crystal; symmetry; functional; modulus of elasticity in shear [GPa]; Young's modulus E [GPa]
MgCoNi; Amm2; r2SCAN+rVV10; 63; 163
La3 Mg3 Ni2; C2/m; r2SCAN; 21; 54
As1 In1 Pt5; P4/mmm; r2SCAN+rVV10; 68; 186
As1 Be1 Ca1 F1; P4/nmm; r2SCAN; 45; 112
Er1 Si1 Ti1; P4/nmm; r2SCAN; 62; 154
H1 Ni1; Fm-3m; r2SCAN; 73; 197
Cd1 Ga4 Sb4 Se1; R3m; r2SCAN+rVV10; 30; 76
V4Zn5; I4/mmm; r2SCAN; 59; 150